Computed values

the reaction Ir(CH2CHCHCH2)(Cp)* → Ir(cyclo[CCHCHCHCH])(CH2CHCHCH2)* + H* on Ir(111) precovered with 7.4 O per nm², 1.61 nm² cell | harmonic transition-state theory on r2SCAN+rVV10//rev-vdW-DF2 (remark: the same calculation in rev-vdW-DF2 missed its lab check on clean surfaces' barriers; may be too fast, as any rise to the separated fragments isn't counted) | log10 k_fwd (s⁻¹) at 200 °C: 9.6 | log10 k_fwd (s⁻¹) at 300 °C: 10.3 | log10 k_fwd (s⁻¹) at 400 °C: 10.9
reaction Al(N(CH3)2)(Me-amd)* → Al(N(CH3)2)* + Me-amd* on Al-terminated Ni2Al3(10-11), Me-amd: N,N'-dimethylacetamidinate | harmonic transition-state theory on RPBE//rev-vdW-DF2 | log10 k_fwd (s⁻¹) at 200 °C: 7.7 | log10 k_fwd (s⁻¹) at 300 °C: 8.8 | log10 k_fwd (s⁻¹) at 400 °C: 9.5 | log10 of the reverse rate constant in s⁻¹ at 300 °C, per site at unit coverages: 5.7
reaction Ta((CH3)3CN)(N(CH3)2)2(NH2)* → Ta((CH3)3CN)(HN(CH3)2)(N(CH3)2)(NH)* on N-terminated ε-TaN(10-11) | harmonic transition-state theory on RPBE//rev-vdW-DF2 (remark: the barrier may be far too high, as the path may not begin at the reactant's lowest pose) | log10 k_fwd (s⁻¹) at 200 °C: -0.9 | log10 k_fwd (s⁻¹) at 300 °C: 1.5 | log10 k_fwd (s⁻¹) at 400 °C: 3.3
the reaction Al(CH3CH(CH2)CH3)* → Al* + CH3CH(CH2)CH3* on Al-terminated NiAl(100) | harmonic transition-state theory on r2SCAN+rVV10//rev-vdW-DF2 (remark: the same calculation in rev-vdW-DF2 missed its lab check on barriers; the barrier may be too low, as DFT didn't follow the whole path) | log10 k_fwd (s⁻¹) at 200 °C: 5.3 | log10 k_fwd (s⁻¹) at 300 °C: 6.5 | log10 k_fwd (s⁻¹) at 400 °C: 7.4 | log10 of the reverse rate constant in s⁻¹ at 300 °C, per site at unit coverages: 3.4
elementary step *SiICH3 → *SiCH3 + *I on the Si/Ti-terminated (131) facet of TiSi2 (C54 structure, a < b < c) | harmonic transition-state theory on rev-vdW-DF2 (remark: this method missed its lab check on barriers) | log10 k_fwd (s⁻¹) at 200 °C: 11.5 | log10 k_fwd (s⁻¹) at 300 °C: 11.6 | log10 k_fwd (s⁻¹) at 400 °C: 11.7 | log10 of the reverse rate constant in s⁻¹ at 300 °C, per site at unit coverages: 3.3
the reaction Mo(CH2CHCH2)Cp(CO)2* → Mo(cyclo[CCHCHCHCH])(CH2CHCH2)(CO)2* + H* on Mo(110) precovered with 4.6 O per nm², 1.75 nm² cell | harmonic transition-state theory on rev-vdW-DF2 (remark: this method missed its lab check on clean surfaces' barriers; the barrier may be too high, as the path starts above the reactants' lowest state; may be too fast, as any rise to the separated fragments isn't counted) | log10 k_fwd (s⁻¹) at 200 °C: -1.4 | log10 k_fwd (s⁻¹) at 300 °C: 1.0 | log10 k_fwd (s⁻¹) at 400 °C: 2.7
the reaction cyclo[C(CH3)(SiI3)CHCHCHCH]* → (MeCp)* + SiI3* on Si-terminated HfSi(210) (axes b < c < a) | harmonic transition-state theory on rev-vdW-DF2 (remark: this method missed its lab check on barriers; an adsorbate has partly split; it probably has a faster way to split; further bonds break past the saddle) | log10 k_fwd (s⁻¹) at 200 °C: 8.2 | log10 k_fwd (s⁻¹) at 300 °C: 9.2 | log10 k_fwd (s⁻¹) at 400 °C: 9.9 | log10 of the reverse rate constant in s⁻¹ at 300 °C, per site at unit coverages: -6.8
the reaction SiH3CH3* → SiH2CH3* + H* on Si-terminated IrSi(011) (axes b < a < c) precovered with 5.1 F per nm², 1.57 nm² cell | harmonic transition-state theory on RPBE//rev-vdW-DF2 (remark: it may split as it lands) | log10 k_fwd (s⁻¹) at 200 °C: 9.7 | log10 k_fwd (s⁻¹) at 300 °C: 10.1 | log10 k_fwd (s⁻¹) at 400 °C: 10.4